Calculated properties

Compound  Symmetry  Theory  Result
CuLuO2  No. 166  r2SCAN+U+rVV10  mass per unit volume 7.82 g/cc
Nb2CaO4  No. 57  r2SCAN  mass per unit volume 5.47 g/cc; energy relative to competing phases 17 meV/atom; crystal binding energy relative to isolated atoms 6.67 eV/atom
Bi4As8O17  Pc  r2SCAN+rVV10  mass per unit volume 6.26 g/cc; crystal binding energy relative to isolated atoms 4.15 eV/atom
Re6C2N  No. 63  r2SCAN  mass per unit volume 18.57 g/cc; energy relative to competing phases -3 meV/atom; crystal binding energy relative to isolated atoms 7.34 eV/atom; N(EF) 0.24 per eV per atom